{"formula": "CF4 adsorbed on Si(110), with one H on each top Si atom", "case": "coverage 0.80 per nm², intact", "xc": "ωB97M-V//r2SCAN+rVV10", "remark": "not checked against measurements", "adsorption energy (negative if bound) [eV]": -0.15}